germanium monosulfide, 2D form by r2SCAN+rVV10 (remark: doubtful) => VBM depth below vacuum 6.75 eV
NaYSSe (R3m), (11-20) surface, 6.0 Å film by DFT (LDA) => VBM depth below vacuum 4.52 eV